Computed values

r²SCAN+rVV10//rev-vdW-DF2 run on the reaction MoO2Cl2* → MoOCl2* + O* on Mo(111) (remark: the same calculation in rev-vdW-DF2 missed its lab check; it probably has a faster way to split) finished: forward activation barrier from the adsorbed reactant = 0.64 eV, Ea,app (from the gas-phase reactant) = -6.19 eV